{"compound": "ordered Hf0.5Zr1.5MoSi2", "space_group": "Cm, monoclinic", "method": "PET-OMat-S (machine-learned potential)", "bulk modulus B0 [GPa]": 158}
{"compound": "WNi2 intermetallic", "space_group": "C2/m, monoclinic", "method": "GGA-PBEsol", "bulk modulus B0 [GPa]": 272}
{"compound": "Sr3In2O5Te", "space_group": "P4/mmm, tetragonal", "method": "GGA-PBEsol", "bulk modulus B0 [GPa]": 82}
{"compound": "PdNi12Ag3", "space_group": "P4/mmm", "method": "PET-OMat-S (machine-learned potential)", "bulk modulus B0 [GPa]": 173}